Simulation summary

formula; space group; system; theory; remark; result
hexagonal SnAlAu2; P-6m2; (11-20) surface plane, d_slab = 8.2 Å; LDA; doubtful: it includes the strain energy of another functional's geometry; surface energy 0.99 J/m^2
Al3BAs4; R3m; (11-20) surface, 7.7 Å film; LDA; -; EA 4.53 eV
tetragonal CuO (copper monoxide); P42/mmc; (101) surface plane, d_slab = 7.7 Å; RPBE; -; average DOS within approximately ±0.2 eV of the Fermi level 0.721 states/eV per atom
LaYAl2O6; R32; neutral Y vacancy, 40-atom cell, from the pure elements; MACE-MPA-0+D3(BJ) (machine-learned potential); -; ΔE_f 11.84 eV
tetragonal Al4CuPt; I422; Al_Pt^{0}, cell size N_atoms = 24; r2SCAN; -; "average nearest-neighbor outward relaxation at the defect site 0.027 Å; largest displacement of a host atom 0.110 Å"
cubic OsBe3Mn4Ti8; Pm-3m; -; PBE; -; compression modulus 165 GPa
orthorhombic Nb4Ta4CP7; Imm2; -; PBEsol; -; mixing energy relative to TaNbP2 and TaNbC2 in the Pmm2 structure 59.69 meV/atom
hexagonal Mo2WNbSe8; P-6m2; W_Mo^{0}, 36-atom host supercell, chemical potentials taken from the elemental phases; MACE-MPA-0 (machine-learned potential); doubtful: it includes the strain energy of another functional's geometry; ΔE_f 0.37 eV